Simulation summary

r2SCAN run on amorphous InGaZnO4 of low density (5.53 g/cm³), O atom (bonded to 2 In, 1 Ga and 1 Zn; 3.73 Å from the defect) (the lower in shift of 2 such) at interstitial H (charge +1; as a hydroxyl; nearest metals Zn at 2.3 Å, Zn at 2.4 Å, In at 2.5 Å, Ga at 2.7 Å and Ga at 3.4 Å) (remark: not checked against measurements; a learned potential made the glass; without the cell's charged background, about 0.2 eV higher per unit of positive charge; with the core hole its sign may differ) finished: initial-state O 1s binding energy relative to the average for oxygen in the defect-free film = 0.24 eV, initial-state O 1s core-level binding energy shift relative to the same atom in the defect-free structure = 0.08 eV
PBEsol on r²SCAN+rVV10 geometries run on ferroelectric o-phase (Pca21) Hf0.5Zr0.5O2 (001) layer between two grounded W (110) contacts, 8 cation planes thick, ordered alloy, bcc W strained to fit the film, abrupt single-domain model, polarization counted from cubic fluorite, with 1 O removed for each outermost cation at its top interface, at the bottom electrode (remark: the same calculation in r2SCAN+rVV10 missed its lab check; includes any change in the interface's bonding) finished: Φn(P away from electrode) − Φn(P toward electrode) = -0.49 eV
r²SCAN + transition-state theory with a kT/h prefactor run on missing O atom near the interface of amorphous Al2O3 with amorphous InGa3Zn2O8, 1.1 Å into the amorphous InGa3Zn2O8 from interface 1, total charge +2, reaction: H in the O vacancy + H on a nearby anion → the vacancy + H2 (remark: one path at one site in one model; not checked against measurements) finished: log10 of the reverse-reaction rate per second with zero-point vibrational energy correction, 125 °C = 4.5, log10 of the reverse-reaction rate per second with zero-point vibrational energy correction, 400 °C = 8.2
harmonic transition-state theory on RPBE//rev-vdW-DF2 run on the reaction Ru(C2H5)* + H* → Ru* + C2H6* on Ru(10-15) finished: base-10 logarithm of the per-site forward rate constant in s⁻¹ at 200 °C and unit coverages = 2.2, base-10 logarithm of the per-site forward rate constant in s⁻¹ at 300 °C and unit coverages = 4.2, base-10 logarithm of the per-site forward rate constant in s⁻¹ at 400 °C and unit coverages = 5.7, lg(k_rev/s⁻¹) at 300 °C, site-normalised, unit coverages = 6.4
HSE06 (partly with r²SCAN force constants) + T-matrix and Boltzmann transport run on zinc-blende GeSi, indium on the germanium site (InGe), ordered host, 1×10²⁰ defects per cm³ in charge state -1, excluding free-carrier scattering (remark: the same calculation in r2SCAN missed its lab check on dopants that give free carriers; the real, disordered material conducts heat much less well) finished: κL (300 K, boundary MFP 20 nm) = 8.38 W m-1 K-1, κL (300 K, boundary MFP 100 nm) = 17.9 W m-1 K-1, κL (300 K, boundary MFP 1000 nm) = 34.4 W m-1 K-1
ωB97M-V/SMD//B3LYP-D4 run on seventh transition state in the aqueous cleavage of the Si-N bond of Si(NH2)2F-NHSiH3 (a cluster model of silicon nitride) by H2O2 (keeping its O-O bond), 3 further explicit waters, etchant at 1 mol/L, associative path; at this point: H transfer finished: bond order (Wiberg) of the Si–N linkage to the departing fragment = 0.44, intrinsic atomic orbital (IAO) charge on the Si center = 1.78 e, leaving-nitrogen IAO charge = -0.93 e
scalar-relativistic r²SCAN run on an isolated pair of neutral Ga and Hg atoms, lowest electronic state found, spin-unrestricted finished: net number of unpaired electrons at 2.4 Å = 1, net number of unpaired electrons at 2.6 Å = 1
r²SCAN+rVV10 run on amorphous Si3N4 surface with 4.3 F atoms and 4.3 NH groups per nm², full inhibitor layer of (dimethylamino)trimethylsilane (bound by SiMe3(NMe2) → SiC3H9* + C2H6N*, opening a bond of the surface), surface cell area 1.16 nm², 0.9 molecules nm⁻² (remark: another form might fill its gaps; one patch of a glass that a learned potential made; the slab has a lower form; this layer may not form) finished: mean d_Si-N at the adsorbate-surface interface = 1.75 Å, average Bader partial charge of the largest surface-bound fragment of a molecule = 0.82 e, dipole moment change per cell with respect to the uninhibited surface (positive end outward = positive) = 0.25 e Å
r²SCAN+rVV10//rev-vdW-DF2 run on Sc4C3 [I-43d, No. 220] (remark: not checked against measurements; counts from a magnetic state of an element, which rev-vdW-DF2 finds nonmagnetic) finished: formation energy from the elements = -0.7 eV/atom
CCSD(T)-corrected RPA+rSE//r²SCAN+rVV10 run on CF2/Si(100)-(2×1) with OH and H on opposite ends of each dimer and every OH on the same side of the row, intact molecule, surface coverage 0.85 nm^-2 (remark: not checked against measurements; at best metastable, as a reacted form is lower in r2SCAN+rVV10) finished: adsorption energy, negative when adsorption is favourable = -0.35 eV
DD-PBE0 on HSE06 geometries run on GaN, complex formed by boron on the gallium site and a vacant gallium site (BGa–VGa), defect charge 0, electron spin 3/2, point symmetry ~C1 finished: sum of B atomic spin populations = -0.01 electrons, sum of Ga atomic spin populations = -0.02 electrons, sum of N atomic spin populations = 3.03 electrons
PBE0-D3(BJ)//ωB97X-D3(BJ) run on gaseous RhO, name: rhodium monoxide (remark: not checked against measurements) finished: vertical ionization potential = 8.81 eV, adiabatic ionization potential = 8.74 eV, EA_vert = 1.31 eV, adiabatic electron affinity = 1.31 eV, VDE of the anion = 1.31 eV
r²SCAN+rVV10 run on bare W(110), reaction benzaldehyde → C7H5O* + H* (by C-H scission), 1.13 nm² cell (remark: this method missed its lab check on barriers; a lower path may exist) finished: activation barrier relative to the adsorbed state = 0.68 eV, saddle-point energy relative to the isolated reactants = -4.19 eV
rev-vdW-DF2//PBE0-D3(BJ) run on the gas-phase reaction CH2CHCHCHCCH → CH2CCHCHCCH + H finished: enthalpy of reaction at 298 K = 384.7 kJ/mol
PBE0-D3(BJ) run on gas-phase reaction MoCpH(CO)3 → MoH(CO)3 + Cp finished: shortest Mo-C bond to the ligand that leaves, measured in the reactant before dissociation = 2.329 Å, maximum Mo-C distance to the leaving ligand in the reactant = 2.377 Å, Σ(Wiberg-Mayer bond orders) to the leaving ligand = 1.15, Q_Bader(L), L = leaving ligand, reactant geometry = -0.33 e, electronic bond dissociation energy without fragment relaxation = 571 kJ/mol
r²SCAN+rVV10+SOC run on lead atom replacing tungsten in a free-standing 2H-WS2 monolayer (remark: such values missed their lab check) finished: (-/2-) defect level above the top of the valence band = 1.79 eV, (-/2-) defect level below the bottom of the conduction band = -0.08 eV, (-1/-2) transition level referenced to vacuum = -3.93 eV
r²SCAN+rVV10//rev-vdW-DF2 run on Al(CH3)ClI(ads) → Al(CH3)Cl(ads) + I(ads) on Al-terminated γ-TiAl(110) (remark: this method puts whole depositions too far uphill; the slab's lower magnetic state isn't used) finished: energy of reaction with all species adsorbed separately = 0.04 eV
rev-vdW-DF2 run on S substituting for one Nb atom at a depth of 4.6 Å in Nb(110) (remark: this method missed its lab check on pure metals) finished: S_Nb defect formation energy with chemical potentials from gas-phase H2S minus H2 for S and the elemental solid for Nb = -0.67 eV
RPBE run on C54 TiSi2 with As substituted on Si sites at the (131) twin boundary, 0.73 nm² of boundary area per solute atom, cell axes in order of increasing length a, b, c (remark: not checked against measurements) finished: lowest segregation energy, referenced to a substitutional site in bulk TiSi2 (negative values favour segregation) = -0.04 eV
r2SCAN run on (10-11) Al2O3 surface [R-3c, No. 167], corundum, relaxed 1×1 slab, 15.7 Å thick, both faces O-terminated, cut at a 0.44 Å layer spacing, top O atom finished: out-of-plane displacement Δz from the bulk site (positive outward) = 0.13 Å, lateral atomic relaxation from the bulk-truncated position = 0.32 Å, net Bader charge = -1.61 e, minimum O-Al distance = 1.705 Å
B2GP-PLYP-D3(BJ)//ωB97X-D3(BJ) run on gas-phase dissociation Al(NEtMe)3 → Al(NEtMe)2 + NEtMe (remark: not checked against measurements) finished: dissociation energy at 0 K = 3.93 eV
a collision-limit estimate on CCSD(T)//PBE0-D3(BJ) with Lindemann falloff run on gas-phase reaction MoH2Cp2 → MoH2Cp + Cp (remark: not checked against measurements; a ground state's spin is unsure; the products need a change of spin) finished: upper-limit log10 k (k in s⁻¹) at 300 °C with 100 Pa of N2 as bath gas = -24.5
r²SCAN-D4//ωB97X-D3(BJ) run on gas-phase dissociative electron attachment e⁻ + MoCl2(NCMe) → MoCl(NCMe)⁻ + Cl, NCMe: acetonitrile (remark: not checked against measurements) finished: thermochemical onset at 0 K = 3.44 eV
r²SCAN-D4//ωB97X-D3(BJ) run on gaseous Mn(EtCp)2⁻, singlet, anion of: bis(ethylcyclopentadienyl)manganese finished: singlet–quintet electronic energy gap (E_quintet − E_singlet) = 0.89 eV
r2SCAN run on amorphous In-Ga-Zn-O (In:Ga:Zn = 2:1:2), O atom (bonded to 3 In and 1 Zn at 1.96 to 2.36 Å), undefected host, quenched structure no. 1 (remark: such values missed their lab check; a learned potential made the glass) finished: ¹⁷O quadrupolar coupling constant C_Q = 3.23 MHz, ηQ = 0.34
rev-vdW-DF2//r²SCAN+rVV10 run on clean Cu(111), reaction C6H6N* + H2 → aniline + H* at a full inhibitor layer of aniline (bound by aniline → C6H6N* + ½ H2; 5.4 per nm²), lateral cell area: 1.48 nm² (remark: r2SCAN+rVV10 missed its lab check on layers' densities and losses) finished: reaction energy before product desorption, relative to the separated reactants = -0.44 eV, reaction energy including product desorption, relative to the separated reactants = 0.24 eV, reaction energy from the separated reactants to the separated products, with the surface annealed = -0.05 eV, gaseous product desorption energy = 0.69 eV
HSE06 on r²SCAN+rVV10 geometries run on polar orthorhombic (Pca21) HfO2 with Y on 12.5% of the cation sites and Nb on 12.5% of the cation sites, stress-free, one quasi-random Hf24Y4Nb4O64 cell, uniform polarization reversal with oxygen crossing the cation planes, through Pbcm (remark: not checked against measurements) finished: energy barrier to polarisation reversal, ΔEb = 168.2 meV per formula unit
transition-state theory on r²SCAN+rVV10 run on W native oxide, modeled as a-WO3 with 4.1 OH/nm², reaction [C4H12NSi]H* + HfCl4 → [C4H12NSi]HfCl3* + HCl at a full inhibitor layer of bis(dimethylamino)dimethylsilane (bound by SiMe2(NMe2)2 + 2 H* → SiC4H13N* + C2H7N; 2.0 per nm²), 1.46 nm² supercell, gas pressure 10 Pa (remark: not checked against measurements; a product has no bond to the surface, and might desorb; from a constrained structure, not a true saddle; one patch of a glass that a learned potential made; other bonds change too; the products lie above the transition state; the reference layer relaxed to a lower form; with estimated vibrations) finished: log10 of net reaction events per site per second at 150 °C, disregarding competing reactions = -4.6, log10 of net reaction events per site per second at 250 °C, disregarding competing reactions = -1.6, log10 of net reaction events per site per second at 350 °C, disregarding competing reactions = -1.0
PBEsol at r²SCAN's lattice run on m-ZrO2, complex formed by interstitial hydrogen and an oxygen self-interstitial (H_i–O_i), charge +1, at a 3-fold site of O, C1 symmetry, local vibrational mode: the 2nd highest of 3, shared by the defect's O and H (remark: its lab check passed, but had no case like this) finished: ν_harm = 886 1/cm
PBEsol ΔSCF on r²SCAN+rVV10 geometries run on TiN(100) (clean surface), N atom (bonded to 2 C and Zr, and to Ti of the surface; N-C 1.46 to 1.47 Å, N-Zr 2.33 Å, N-surface Ti 2.26 Å; one of 2 alike) of intact adsorbed ZrCp(NMe2)3, coverage 0.86 × 10¹⁴ cm⁻² (remark: not checked against measurements; the hole is probably overscreened in this small cell) finished: N 1s photoemission binding-energy shift ΔEb from the N site bonded to 2 C and Zr in the gas-phase (C5H5)Zr(NMe2)3 precursor, corrected by adding the surface's pre-adsorption work function = -1.10 eV
ωB97X-D3(BJ) run on saddle point for the gas-phase SiCl(CH3)3 + CH3OH → SiCl(CH3)2(OCH3) + CH4 protonolysis reaction, S = 0 pathway finished: length of the developing hydrogen–carbon bond = 1.51 Å, H–C Mayer bond order (forming bond) = 0.32
r²SCAN+rVV10 run on H2S adsorbed at the bare (110) facet of RuAl, intact molecule, surface coverage 1.00 nm^-2 (remark: at best metastable, as a reacted form is lower in r2SCAN+rVV10) finished: d_min(S_ads-Ru_surf) = 2.31 Å, largest S-H bond length change upon adsorption = 0.022 Å